Task: estimate the r2SCAN+rVV10 result for BiSc6Te5 [C2/m].
Answer: states at the Fermi level 0.67 per eV per atom

Task: estimate the r2SCAN meta-GGA result for SrLaAgZn [F-43m].
Answer: states at the Fermi level 0.74 per eV per atom